At the RPBE level, grain-boundary diffusion of Al along the (10-13)[1-210] symmetric tilt boundary of hcp Ru (remark: the same calculation in r2SCAN missed its lab check) shows a migration barrier of the pair of substitutional Al and a vacancy on Ru sites (along [1-210]) of 1.09 eV and a migration barrier of the pair of substitutional Al and a vacancy on Ru sites (along [30-3-2]) of 2.61 eV.